Q: What does DFT-r2SCAN give for La6Pd5Ag (Immm)?
A: The average La Bader charge is 1.37 e, the average Pd Bader charge is -1.43 e and the average Ag Bader charge is -1.04 e.

Task: estimate the DFT-r2SCAN result for Ni6Zn2CN (P4/mmm).
Answer: average Ni Bader charge 0.27 e, average Zn Bader charge 0.32 e, average C Bader charge -1.03 e and average N Bader charge -1.25 e

Task: estimate the DFT-r2SCAN result for Y2SiO4Se (Pbcm).
Answer: average Y Bader charge 2.22 e, average Si Bader charge 3.30 e, average O Bader charge -1.61 e and average Se Bader charge -1.30 e

Q: What does DFT-r2SCAN give for La2AuGa3 (Pmm2)?
A: The average La Bader charge is 1.54 e, the average Au Bader charge is -1.30 e and the average Ga Bader charge is -0.59 e.

Task: estimate the DFT-r2SCAN result for Rh3Ir2Pd (P4/mmm).
Answer: average Rh Bader charge 0.08 e, average Ir Bader charge -0.08 e and average Pd Bader charge -0.09 e

Q: What does DFT-r2SCAN give for Y2PdGe3 (P6/mmm)?
A: The average Y Bader charge is 1.72 e, the average Pd Bader charge is -1.14 e and the average Ge Bader charge is -0.77 e.

Task: estimate the DFT-r2SCAN result for La3CoAg (Pnma).
Answer: average La Bader charge 1.00 e, average Co Bader charge -1.60 e and average Ag Bader charge -1.41 e

Q: What does DFT-r2SCAN give for ordered W0.5Mo0.5C (Pmm2)?
A: The average W Bader charge is 1.50 e, the average Mo Bader charge is 1.32 e and the average C Bader charge is -1.41 e.

Q: What does DFT-r2SCAN give for Ti5Cu (P-62m)?
A: The average Ti Bader charge is 0.29 e and the average Cu Bader charge is -1.44 e.

Task: estimate the DFT-r2SCAN result for Y2CuAu3Si4 (P-4m2).
Answer: average Y Bader charge 1.78 e, average Cu Bader charge -0.15 e, average Au Bader charge -1.46 e and average Si Bader charge 0.24 e

Task: estimate the DFT-r2SCAN result for CuZnS2 (R3m).
Answer: average Cu Bader charge 0.66 e, average Zn Bader charge 0.95 e and average S Bader charge -0.80 e

Task: estimate the r²SCAN+U+rVV10 result for Tl3SrMn2Cl9 (P-3m1).
Answer: average Tl Bader charge 0.80 e, average Sr Bader charge 1.61 e, average Mn Bader charge 1.46 e and average Cl Bader charge -0.77 e

Q: What does DFT-r2SCAN give for BaNiRh2 (R-3m)?
A: The average Ba Bader charge is 1.26 e, the average Ni Bader charge is -0.13 e and the average Rh Bader charge is -0.56 e.

Q: What does DFT-r2SCAN give for HfNbSn (I4mm)?
A: The average Hf Bader charge is 0.95 e, the average Nb Bader charge is -0.04 e and the average Sn Bader charge is -0.90 e.

Task: estimate the DFT-r2SCAN result for MnPd5Au6 (Cmmm).
Answer: average Mn Bader charge 1.09 e, average Pd Bader charge 0.01 e and average Au Bader charge -0.19 e

Q: What does DFT-r2SCAN give for BaAuIn6 (P4/mmm)?
A: The average Ba Bader charge is 1.25 e, the average Au Bader charge is -1.05 e and the average In Bader charge is -0.03 e.

Q: What does r²SCAN+rVV10 give for InBi4 (C2/m)?
A: The average In Bader charge is 0.21 e and the average Bi Bader charge is -0.05 e.

Task: estimate the r²SCAN+U result for Lu2Mn2O7 (Fd-3m).
Answer: average Lu Bader charge 2.23 e, average Mn Bader charge 2.04 e and average O Bader charge -1.22 e

Q: What does r²SCAN+rVV10 give for Sr5Sb3F (I4/mcm)?
A: The average Sr Bader charge is 1.41 e, the average Sb Bader charge is -2.05 e and the average F Bader charge is -0.91 e.

Task: estimate the DFT-r2SCAN result for Hf2FePd (P4/mmm).
Answer: average Hf Bader charge 1.36 e, average Fe Bader charge -1.26 e and average Pd Bader charge -1.47 e

Task: estimate the DFT-r2SCAN result for CrNi12In3 (P4/mmm).
Answer: average Cr Bader charge 0.86 e, average Ni Bader charge -0.21 e and average In Bader charge 0.54 e

Task: estimate the DFT-r2SCAN result for MgBeSi2P4 (I-4).
Answer: average Mg Bader charge 1.61 e, average Be Bader charge 1.61 e, average Si Bader charge 2.10 e and average P Bader charge -1.85 e

Task: estimate the DFT-r2SCAN result for TaNb12Sn3 (Pmmm).
Answer: average Ta Bader charge -0.33 e, average Nb Bader charge 0.28 e and average Sn Bader charge -1.01 e

Task: estimate the DFT-r2SCAN result for ZrNb2Mn3 (P4/mmm).
Answer: average Zr Bader charge 0.97 e, average Nb Bader charge 0.44 e and average Mn Bader charge -0.61 e